Computed values

triclinic KMo3Se9 (P1) by r²SCAN+rVV10, from the Fermi surface → mean plasma energy ħω_p 1.81 eV
tetragonal MgAl3Ge (P4/nmm) by DFT (r2SCAN) → magnetic moment 0.0 μB/atom
rhombohedral BaH2S2 (R-3m) by DFT (r2SCAN) → density 3.07 g/cc, ΔE vs. competing phases 69 meV per atom, energy of cohesion 3.56 eV/atom
PtSnSe (Pca21), temperature: 300 by self-consistent phonons (a learned potential corrected by r²SCAN, on DFT's structure as the potential relaxed it when warm) → minimum static SCPH frequency in the supercell at 300 K with a machine-learned potential corrected to r2SCAN 50 cm^-1, lowest static phonon frequency among unit-cell-doubling modes at 300 K from SCPH using an r²SCAN-corrected interatomic potential 50 cm^-1, static SCPH frequency of the lowest zone-center optical mode at 300 K using an r2SCAN-corrected MLIP 79 cm^-1, static frequency of the lowest zone-center optical phonon, if polar, at 300 K (SCPH, r2SCAN-corrected potential) 79 cm^-1, degree of anharmonicity at 300 K (SCPH, machine-learned potential corrected to r2SCAN) 0.16, volume at 300 K from SCPH with an r2SCAN-corrected machine-learned potential 21.18 Å³/atom